## HfO2(-111) (monoclinic, hydroxylated, 2.3 terminal OH nm⁻² + 2.3 bridging OH nm⁻²), surface Hf atom (bonded to 6 O, and to O of the adsorbate; 1.6 Å below the adsorbate-free surface's top heavy atom; one of 3 alike) beside intact adsorbed Co(CO)3(NO), θ = 0.76 nm⁻²
r2SCAN ΔSCF on r2SCAN+rVV10 geometries results
remark: its lab check passed, but had no case like this; its calibration, in a metal, may not carry over; a bond of the surface opens; less sure for a transition metal in a compound
EB(Hf 4f7/2) (adsorbate-free surface E_vac = 0, calibrated to one experimental line): 21.50 eV